Calculated properties

Task: estimate the TASK result for an N vacancy with added Cl near the interface of Si2N2O on Si(001) (0.2 Å into the Si from interface 1) (remark: one site in one model; shallow levels aren't counted).
Answer: thermodynamically stable charge state with the Fermi level at the Si valence band maximum 2 e and q at EF = E_CBM of Si 0.00 e

Q: What does r2SCAN give for a Si vacancy near the interface of nitrided SiO2 on Si(110) (depth 2.7 Å in Si (interface 1), site coordinated by 4 Si) (remark: one site in one model; shallow levels aren't counted; a nearby site is lower; a lower state of another sort isn't counted; the defect moves or rebonds away from this site; includes a wider rearrangement of the stack; its rebonding leaves an atom further out short of a bond)?
A: The thermodynamically stable charge state with the Fermi level at the Si valence band maximum is 1 e and the q at EF = E_CBM of Si is 0.00 e.